## baddeleyite-type HfO2, palladium substitutional on hafnium, charge -3, spin 1/2, about C1 symmetry, nucleus: Hf with 7 O at 2.05 to 2.32 Å, 2.91 Å from the atom with the most spin
HSE06 hybrid DFT results
remark: hardly checked against measurements for such a metal; the isotropic part lacks core polarization
¹⁷⁷Hf HFC principal value Aii (lowest in magnitude): -3.70 MHz
¹⁷⁷Hf HFC principal value Aii (second largest in magnitude): -4.21 MHz
hafnium-177 hyperfine interaction tensor eigenvalue farthest from zero: -4.56 MHz